DFT results

r2SCAN with HSE06 band edges gives interstitial S in Er2HfS5 in Pnma (in the growth that favours it most) (remark: further charges may be stable) a defect formation energy ΔH_D,q (q = +2, E_F = E_V) of 1.05 eV, a defect formation energy ΔH_D,q (q = +1, E_F = E_V) of 1.91 eV, a defect formation energy ΔH_D,q (q = 0, E_F = E_V) of 2.19 eV and a defect formation energy ΔH_D,q (q = -2, E_F = E_V) of 6.04 eV.

r2SCAN+rVV10 with HSE06 band edges predicts that Se_i in CdZn3Se4 in Amm2 has a number of unpaired electrons in the +1 charge state of 1 and a number of unpaired electrons in the 0 charge state of 0.00.

r2SCAN meta-GGA predicts that GdSnO(100) in P4/nmm (GdSnO termination above GdSnO) has a γ_surf of 0.9 J m-2.

HSE06 hybrid DFT gives Na2Li2B2O5(001) in Cmcm (a half layer of NaO termination above B, from the bulk band edges) an E_vac − E_CBM of -0.6 eV.

HSE06 hybrid DFT predicts that the (100) surface of BaAgTeF in P4/nmm (ending in BaAgTeF over BaAgTeF, from the bulk band edges) has an ionization energy of 4.2 eV.

r2SCAN with HSE06 band edges gives interstitial H in Ba2TiOF6 in Cc (in the growth that favours it most) (remark: further charges may be stable) a defect formation energy ΔH_D,q (q = +1, E_F = E_V) of -3.46 eV, a defect formation energy ΔH_D,q (q = 0, E_F = E_V) of 0.55 eV and a defect formation energy ΔH_D,q (q = -1, E_F = E_V) of 7.27 eV.

HSE06 hybrid DFT gives Cr_Al in Ag2Al2Te3S in C2 a (+1/0) level relative to the valence band maximum of 0.04 eV, a (+1/0) level's depth below the conduction band minimum of 2.11 eV, a (0/-1) level relative to the valence band maximum of 0.85 eV, a (0/-1) level's depth below the conduction band minimum of 1.30 eV, a (-1/-2) level relative to the valence band maximum of 2.11 eV and a (-1/-2) level's depth below the conduction band minimum of 0.04 eV.

HSE06 hybrid DFT gives the As_Si–Ni_i complex in c-Si (remark: As_Si–Ni_i(0) is lower with its parts further apart; shallow levels aren't counted) a most negative stable charge state of 0 e.

HSE06 hybrid DFT predicts that v_Al in La4Al2O9 in P2_1/c (at (0.15, 0.19, 0.62) on a 4e lattice site) has a (0/-1) level relative to the valence band maximum of 2.06 eV, a (0/-1) level's depth below the conduction band minimum of 3.66 eV, a (-1/-3) level relative to the valence band maximum of 2.41 eV and a (-1/-3) level's depth below the conduction band minimum of 3.31 eV.

r2SCAN+rVV10 with HSE06 band edges gives Cr_Al in Ba2CaAl2As4 in C2/m (at the allowed chemical potentials that minimize its formation energy) a defect formation energy ΔH_D,q (q = +1, E_F = E_V) of 0.41 eV, a defect formation energy ΔH_D,q (q = 0, E_F = E_V) of 0.52 eV, a defect formation energy ΔH_D,q (q = -1, E_F = E_V) of 0.99 eV and a defect formation energy ΔH_D,q (q = -2, E_F = E_V) of 1.93 eV.

r2SCAN meta-GGA predicts that HfCuGe(001) in Pnma (Cu termination above Ge) has a mean of the two principal surface stresses (tension positive) of 2.0 N/m.

r2SCAN+rVV10 with HSE06 band edges predicts that C_O in GeO in Pca2_1 (remark: further charges may be stable) has a (-1/-2) level relative to the valence band maximum of 1.37 eV and a (-1/-2) level's depth below the conduction band minimum of 1.34 eV.